Simulation summary

gaseous [InCl3]2, name: indium trichloride dimer by ωB97M-V//ωB97X-D3(BJ) => In-centred 5s character of the orbital holding the additional electron in the structurally relaxed anion 44 %, Cl-centred 3p character of the orbital holding the additional electron in the structurally relaxed anion 35 %, In-centred 5p character of the orbital holding the additional electron in the structurally relaxed anion 15 %, excess-electron orbital weight outside the occupied free-atom shells (relaxed anion) 5 %, root-mean-square radius of the excess electron's orbital at the optimized anion geometry 2.2 Å